First-principles data

With hybrid DFT (HSE06), we obtain for V5Mo2 in R-3m a calculated band gap of 0.00 eV.
With r2SCAN+SOC, we obtain for Ba2Tl2O5 in Ima2 (+2.4% biaxial strain in the (001) plane) a calculated band gap of 0.00 eV.
Calculations on Sr2Ca2Ru4Si3Ge in I4mm with PBEsol+DMFT yield a calculated band gap of 0.00 eV.
With DFT-PBEsol, we obtain for HgGa4P4Te in R3m ((0001)-plane biaxial strain: -1.2%) a calculated band gap of 0.00 eV.
Calculations on ScGaCO in P63mc (at the lattice parameters of ScAlCO) with DD-PBE0 yield a calculated band gap of 2.04 eV.
With MS-PBEl, we obtain for Pd5Hg in Cmmm a calculated band gap of 0.00 eV.
Calculations on CdLa3O in Pm-3m with OFR2 yield a calculated band gap of 0.00 eV.
With hybrid DFT (HSE06), we obtain for HgZnSSe in P3m1 a calculated band gap of 0.79 eV.
With hybrid DFT (HSE06), we obtain for Pb2SeS3 in Pm a calculated band gap of 1.32 eV.
With TASK, we obtain for CoNiTe2O2 in P4mm ((001)-plane biaxial strain: +2.4%) a calculated band gap of 0.00 eV.
Calculations on AuInS2 in P-4m2 with hybrid DFT (HSE06) yield a calculated band gap of 0.24 eV.
Calculations on Sn2SiGeO8 in I-4m2 with hybrid DFT (HSE06) yield a calculated band gap of 3.61 eV.
Calculations on ferroelectric orthorhombic ZrO2 ((010)-plane biaxial strain: +0.5%) with TASK yield a calculated band gap of 5.04 eV. As measured, unstrained ZrO2 (phase not stated) has a band gap of 5.8 eV (indirect).
Calculations on KIBr2 in R-3m with HSEsol yield a calculated band gap of 2.76 eV.
With DD-PBE0, we obtain for SiO2 in P1 a calculated band gap of 10.93 eV. In experiments on SiO2 (α-quartz, P3121), the band gap is 8.9 eV.
With WC, we obtain for LaIr in P63/mmc a calculated band gap of 0.00 eV.